Calculated properties

r2SCAN predicts that a Ga atom (bonded to 4 O at 1.80 to 1.89 Å) (the lower in coupling of 2 such) in amorphous InGaZnO4 (cooled at 270 K/ps) (defect-free, quenched sample 2) (remark: such values missed their lab check; a learned potential made the glass) has a ⁷¹Ga C_Q of 16.0 MHz and an EFG tensor asymmetry of 0.75.